{"formula": "a-Al2O3 with OH coverage of 7.2 nm⁻²", "case": "Cl atom (bonded to Nb; one of 5 alike) of intact adsorbed NbCl5, surface concentration Γ = 0.90 nm⁻²", "xc": "HSE06 ΔSCF on r²SCAN+rVV10 geometries", "remark": "not checked against measurements; one small patch, and a learned potential made the glass; the surface is metastable, as it has a lower form", "ΔBE(Cl 2p3/2) vs. Cl bonded to Nb at 2.32 Å in NbCl5(g) [eV]": -1.34}
{"formula": "amorphous oxide with a metal composition of In:Ga:Zn = 2:2:1", "case": "Ga atom (bonded to 6 O; to 5 O without the defect; 2.44 Å from the defect) at interstitial H (charge +1; as a hydroxyl; nearest metals Ga at 2.3 Å, Ga at 2.4 Å, Ga at 2.6 Å, Zn at 2.7 Å and In at 2.7 Å)", "xc": "LAK on r²SCAN geometries", "remark": "such values missed their lab check; a learned potential made the glass", "gallium-71 quadrupolar coupling C_Q [MHz]": -8.9}
{"formula": "bare ruthenium(0001)", "case": "reaction CoCp(CO)2 → Co(C5H5)(CO)* + CO* (CoCp(CO)2 = dicarbonyl(cyclopentadienyl)cobalt) at a full inhibitor layer of acetylacetone (enol) (bound by Hacac → C5H7O2* + ½ H2; 2.5 per nm²), surface cell area 1.57 nm², p = 10 Pa", "xc": "transition-state theory on r²SCAN+rVV10", "remark": "not checked against measurements; from a constrained structure, not a true saddle; the inhibitors move aside, over an unknown barrier; the top may be a constrained point on the way into the layer; with estimated vibrations", "log10 of the site-normalised net rate (s⁻¹) at 150 °C, parallel reactions not considered": -4.0, "log10 of the site-normalised net rate (s⁻¹) at 250 °C, parallel reactions not considered": -3.5, "log10 of the site-normalised net rate (s⁻¹) at 350 °C, parallel reactions not considered": -3.1}
{"formula": "beta-Si3N4", "case": "carbon interstitial defect (C_i), total magnetic moment 1 μB for q = +3 and 0 μB for q = +2, metastable configuration at q = +2", "xc": "DD-r²SCAN", "remark": "such values missed their lab check", "vertical emission energy for radiative electron capture at charge state +3 [eV]": 4.08, "vertical optical transition energy for hole ionization at q = +3 [eV]": 2.87}
{"formula": "non-polar orthorhombic (Pbcn) HfO2 with Nb on 6.25% of the cation sites and N on 3.12% of the anion sites", "case": "stress-free, one quasi-random Hf30Nb2O62N2 cell", "xc": "HSE06 on r²SCAN+rVV10 geometries", "remark": "not checked against measurements", "computed band gap (counting any defect levels) [eV]": 4.9}
{"formula": "clean Mo(110) surface versus an a-SiO2 surface with 4.1 OH groups per nm²", "case": "initial uptake of Mo(CO)6 after the inhibitor CF3COOH (100 Pa; a full layer wherever it stays), 10 Pa precursor partial pressure", "xc": "transition-state theory on optB88-vdW//r²SCAN+rVV10 (no better than guessing on published processes)", "remark": "r2SCAN+rVV10 missed its lab check on sticking probabilities; first steps on ideal surfaces, not a film's selectivity; one patch of a glass that a learned potential made; the limits are for a further step that takes 1 s or no time; the slab has a lower form; this approach missed its lab check on selectivity; uptake on Mo(110) is rough", "lower limit of log_10[R_uptake(Mo(110))/R_uptake(SiO2)] at 150 °C": -11.1, "log10(uptake rate on Mo(110) / uptake rate on SiO2) at 150 °C, upper limit": -6.3}
{"formula": "orthorhombic (Pca2_1) ZrO2(001) ferroelectric capacitor with Ti-terminated TiN(111) electrodes at zero bias", "case": "6-cation-layer film, NaCl-type TiN coherently strained to it, single domain, atomically abrupt interfaces, cubic fluorite as the polarization reference", "xc": "PBEsol with a finer k-mesh on r²SCAN+rVV10 geometries", "remark": "the same calculation in HSE06 missed its lab check; the film is so thin that its interfaces distort its middle", "electron barrier Φ_e at the interface with negative bound polarization charge [eV]": 0.53, "conduction-band offset from the electrode Fermi level (P toward the interface) [eV]": 0.30, "depth of the valence-band maximum below the electrode Fermi level (P away from the interface) [eV]": 3.25, "p-type Schottky barrier with polarisation pointing towards the interface [eV]": 3.48}
{"formula": "H-terminated 4H-SiC(0001)", "case": "reaction NH2(g) + H* → NH3(g) (abstraction by a radical) at a surface Si atom, 0.98 nm² supercell", "xc": "r²SCAN+rVV10", "change in the slab's outward dipole per supercell on going from the initial surface to the saddle point [e Å]": -0.08, "shift in the cell's dipole toward the vacuum after the step and purge of any gaseous product, referenced to the pre-step surface [e Å]": -0.02}
{"formula": "Br-loss channel forming RuBr(CO)2⁻ in DEA to gaseous RuBr2(CO)2", "xc": "PBE0-D3(BJ)//ωB97X-D3(BJ)", "remark": "not checked against measurements", "thermochemical threshold at 0 K [eV]": -0.17}
{"formula": "the gas-phase addition WO2Cl2 + H2O → WO(OH)2Cl2", "xc": "PBE0-D3(BJ)//ωB97X-D3(BJ)", "remark": "not checked against measurements", "singlet TS enthalpy relative to isolated reactants (T = 298 K) [kJ/mol]": 40.4}
{"formula": "silicon (100)-(2×1) with a single chlorine on each dimer atom", "case": "etch step (*Si)2SiCl2 + HCl(g) → (*Si)SiCl3 + *SiH (HCl breaking the Si-Si back bond; once the site has reacted with 1 HCl), 1.18 nm² surface cell", "xc": "RPBE//r²SCAN+rVV10", "remark": "r2SCAN+rVV10 missed its lab check on barriers; includes the strain of a crowded layer", "activation energy from the adsorbed state [eV]": 2.23, "transition-state energy relative to the separated reactants [eV]": 2.29, "activation energy of the reverse reaction [eV]": 2.09, "overall energy barrier (largest energy rise from any state to any later state) [eV]": 2.29}
{"formula": "gaseous CoOF2⁺", "case": "triplet, cation of: difluorooxocobalt", "xc": "ωB97X-D3(BJ)", "remark": "lacks the spin-orbit correction", "Hirshfeld charge q(Co) [e]": 0.95, "Hirshfeld charge q(O) [e]": 0.28, "Hirshfeld net atomic charge on each fluorine [e]": -0.12, "Hirshfeld spin population ρ_spin(Co)": 3.13, "Hirshfeld spin population ρ_spin(O)": -1.88, "Hirshfeld N_α − N_β for each F atom": 0.38}
{"formula": "Mo(110), with half a layer of O in threefold hollows (2×1)", "case": "Cl atom (bonded to 3 Mo of the surface) of reacted AlCl3 (split into AlCl2 (on O) and Cl (on Mo)), coverage 0.89 per nm²", "xc": "RPBE ΔSCF on r²SCAN+rVV10 geometries", "remark": "not checked against measurements; other products may be lower", "Cl 2p3/2 binding energy shift relative to Cl bonded to Al in gas-phase AlCl3 (work function of the adsorbate-free surface added) [eV]": -2.40}
{"formula": "the reaction SiCl2CH3* → SiClCH3* + Cl* on Si-terminated NiSi2(111)", "xc": "rev-vdW-DF2", "remark": "this method missed its lab check", "barrier height from the adsorbed reactant to the transition state [eV]": 0.86}
{"formula": "amorphous InGaZnO4 cooled from the melt at 3 K/ps", "case": "O atom (bonded to 2 In and 1 Ga; 2.90 Å from the defect) at interstitial H (charge +1; as a hydroxyl; nearest metals Zn at 2.3 Å, In at 2.7 Å, In at 2.7 Å, In at 2.8 Å and Zn at 3.0 Å)", "xc": "r2SCAN meta-GGA", "remark": "not checked against measurements; a learned potential made the glass; without the cell's charged background, about 0.2 eV higher per unit of positive charge; with the core hole its sign may differ", "ΔE_B(O 1s, initial state) with respect to the pristine-film O average [eV]": 0.18, "O 1s binding energy shift in the initial-state approximation, relative to the same atom without the defect [eV]": 0.06}
{"formula": "the gas-phase dissociative ionization e⁻ + Al(C5Me5)Me2 → Al(C5Me5)Me⁺ + CH3 + 2 e⁻", "xc": "ωB97M-V//ωB97X-D3(BJ)", "remark": "not checked against measurements", "thermochemical threshold at 0 K [eV]": 7.88}